Simulation summary

compound  system  functional  remark  result
reaction Ru(Me-amd)* → Ru* + Me-amd* on Al/Ru-terminated RuAl(110)  Me-amd: N,N'-dimethylacetamidinate  RPBE//rev-vdW-DF2  this method puts whole depositions too far uphill  Δ_rE for separately adsorbed species 0.57 eV
CH3CH2OH(ads) → CH3CH2O(ads) + H(ads) on Ru(0001) at a CH3 precoverage of 5.9 nm⁻²  simulation cell of 1.02 nm² in the surface plane  r2SCAN+rVV10//rev-vdW-DF2  not checked against measurements  Δ_rE for separately adsorbed species -0.70 eV
reaction NiH(tmeda)Cl* + H* → Ni(tmeda)Cl* + H2* on Al-terminated NiAl(100)  tmeda: tetramethylethylenediamine  rev-vdW-DF2  this method puts whole depositions too far uphill  Δ_rE for separately adsorbed species 1.11 eV
HCOOH* → HCO* + OH* on molybdenum(110) with a preadsorbed acac layer of 2.3 acac per nm²  1.75 nm² cell, acac: acetylacetonate  r2SCAN+rVV10//rev-vdW-DF2  not checked against measurements; the layer rearranges into a higher form than its reference, and a lower one may exist; the layer rearranges into a lower form than its reference; the layer has a lower arrangement that the search missed  Δ_rE for separately adsorbed species -1.47 eV
monoclinic HfO2(-111) bearing 2.3 terminal OH, 2.3 bridging OH and 2.3 H2O per nm² (hydroxylated)  reaction O-H* + SiCl4 → O-SiCl3* + HCl (first ligand exchange), periodic cell with a 1.31 nm² cross section  r2SCAN+rVV10  not checked against measurements; other bonds change too  net energy change from isolated reactants to isolated products -0.38 eV
the reaction H2O2* → OOH* + H* on Rh(111) precovered with 11.9 O per nm²  1.01 nm² cell  RPBE//rev-vdW-DF2  not checked against measurements; the layer rearranges into a higher form than its reference, and a lower one may exist; an adsorbed state may be short-lived  Δ_rE for separately adsorbed species 1.11 eV
Si-rich hydrogenated amorphous silicon nitride (a-SiN:H, 13 at.% H, Si52N56H16 supercell)  reaction Si-Si + H2 → Si-H + H-Si of one molecule with one Si-Si bond, typical-bond average, N = 3  r2SCAN on r2SCAN+rVV10 geometries  the same calculation in r2SCAN+rVV10 missed its lab check on reaction energies; the glass is a bond-switching model  overall reaction energy from the free gas molecule and guest-free glass to the product (negative if downhill) 0.25 eV
a-SiO2 surface, OH coverage 4.1 nm⁻²  reaction O-H* + O-Ni(acac)* → (O)2Ni* + Hacac (later ligand exchange; following O-H* + Ni(acac)2 → O-Ni(acac)* + Hacac; the grafted Ni is bonded to one O, one OH and one Si of the surface), 1.45 nm² slab cell  RPBE//r2SCAN+rVV10  not checked against measurements; a structure isn't fully relaxed; one patch of a glass that a learned potential made  reaction energy including product desorption, at the best site found 1.62 eV
Co(0001) clean surface  reaction SiCl4 → SiCl3* + Cl* (dissociative adsorption), 0.84 nm² slab cell  RPBE//r2SCAN+rVV10  not checked against measurements; other bonds change too  reaction energy ΔE, separated reactants → product -0.32 eV
CH3C(CH2)O* → CH2C(CH2)O* + H* on Pt(111)  -  RPBE//rev-vdW-DF2  not checked against measurements  Δ_rE for separately adsorbed species 0.18 eV
CHCHCHCHCCH* dissociation into CHCHCH* and CHCCH* on the Hf/N-terminated HfN(100) surface  -  rev-vdW-DF2  not checked against measurements  Δ_rE for separately adsorbed species 0.54 eV
H-terminated Si0.5Ge0.5(100)-(2×1) with one H per dimer atom  etch step (*Ge)(*GeH)(*Si)SiH → the surface without it + SiH2(g) (SiH2 leaving, with its neighbour's H), at the Si that starts bonded to H at 1.49, Si at 2.36, Ge at 2.40 and Ge at 2.45 Å, whose 2.40 Å bond breaks, whose 2.36 Å bond breaks, whose 2.45 Å bond breaks, 1.22 nm² cell  HSE06-D3(BJ)//r2SCAN+rVV10  not checked against measurements; one random arrangement of the alloy  reaction energy (to the separated products, at the best site found) 5.99 eV
amorphous SrTiO3  reaction Ti-O + H2 → Ti-H + H-O of one molecule with one Ti-O bond, at one 1.8 Å bond picked as typical, with the attacked Ti bonded to 4 O, and the leaving O to 1 Ti and 4 Sr at angles of 83°, 86°, 106° and 120° to the bond  r2SCAN on r2SCAN+rVV10 geometries  the same calculation in r2SCAN+rVV10 missed its lab check on reaction energies; a learned potential made the glass; other bonds change too; the search is unsure in glasses with a metal; reducing the cations instead may be far more favourable; the attacked bond doesn't fully break  overall reaction energy from the free gas molecule and guest-free glass to the product (negative if downhill) 1.50 eV
the reaction CH3CH2OH* → CH3CH2O* + H* on Ir(111) precovered with 7.8 Cl per nm²  1.03 nm² cell  optB88-vdW//rev-vdW-DF2  not checked against measurements; the layer rearranges into a higher form than its reference, and a lower one may exist; the search may have missed a lower arrangement of the layer  Δ_rE for separately adsorbed species 0.94 eV
reaction CHC* → CH* + C* on Si-terminated HfSi(210) (axes b < c < a)  -  r2SCAN+rVV10//rev-vdW-DF2  not checked against measurements; the surface itself rearranges  Δ_rE for separately adsorbed species 0.36 eV
amorphous GeSe  reaction Ge-Se + H2 → Ge-H + H-Se of one molecule with one Ge-Se bond, at one 2.53 Å bond picked for a low transition state, with the attacked Ge bonded to 2 Se and 1 Ge, and the leaving Se to 2 Ge at an angle of 99° to the bond  r2SCAN+rVV10  this method missed its lab check on reaction energies; a learned potential made the glass  overall reaction energy from the free gas molecule and guest-free glass to the product (negative if downhill) 0.72 eV
reaction CH3* → CH2* + H* on Al-terminated γ-TiAl(110) precovered with 10.2 CH3 per nm²  simulation cell of 1.37 nm² in the surface plane  rev-vdW-DF2  not checked against measurements; the surface itself rearranges; the layer rearranges into a lower form than its reference; the layer has a lower arrangement that the search missed; may include a further rebuilding of the surface  Δ_rE for separately adsorbed species -1.06 eV
Si(100)-(2×1) with one OH and one H on each dimer, all OH on the same side of the dimer row  etch step (*Si)2(*SiH)Si(OH) + HBr(g) → (*Si)2(*SiH)SiBr + H2O(g) (HBr replacing OH), lateral cell area of 1.18 nm²  ωB97M-V//r2SCAN+rVV10 with a CCSD(T) cluster correction  not checked against measurements; the surface is metastable, as it has a lower form  energy of reaction between the separated reactants and the separated products -0.29 eV; energy of the adsorbed product state with respect to the separated reactants -0.66 eV; E_des of the gaseous product 0.37 eV
reaction Al(CH3CH(CH2)CH3)(MeCp)* → Al(CH3CH(CH2)CH3)* + (MeCp)* on Al/Sc-terminated Al3Sc(111)  -  optB88-vdW//rev-vdW-DF2  this method puts whole depositions too far uphill  Δ_rE for separately adsorbed species -0.84 eV
reaction Si3H8* + I* → SiH3SiH2SiH2* + HI* on the Si/Ti-terminated Ti5Si3(0001) surface  -  RPBE//rev-vdW-DF2  not checked against measurements; the program warned about an electronic state; an adsorbate has partly split  Δ_rE for separately adsorbed species 1.79 eV
decomposition of surface-bound SiHF to surface-bound SiF and H on Si-terminated ZrSi2(021) (c < a < b)  -  r2SCAN+rVV10//rev-vdW-DF2  not checked against measurements  Δ_rE for separately adsorbed species -0.66 eV
the reaction Al(CH3CH(CH2)CH3)F2* → AlF2* + CH3CH(CH2)CH3* on Al-terminated D023-ZrAl3(110)  -  RPBE//rev-vdW-DF2  this method puts whole depositions too far uphill  Δ_rE for separately adsorbed species 0.37 eV
the reaction SiH2Cl2* → SiHCl2* + H* on Ni-terminated δ-Ni2Si(100) (axes b < a < c) precovered with 2.9 CH2CHCH2 per nm²  1.05 nm² cell  optB88-vdW//rev-vdW-DF2  not checked against measurements; the layer rearranges into a higher form than its reference, and a lower one may exist  Δ_rE for separately adsorbed species -0.15 eV
La2Si2O7 with an amorphous structure  reaction Si-O + H2S → Si-SH + H-O of one molecule with one Si-O bond, lowest value found among bonds of this type  r2SCAN on r2SCAN+rVV10 geometries  the same calculation in r2SCAN+rVV10 missed its lab check on reaction energies; a learned potential made the glass; the search is unsure in glasses with a metal; the attacked bond doesn't fully break  overall reaction energy from the free gas molecule and guest-free glass to the product (negative if downhill) 1.03 eV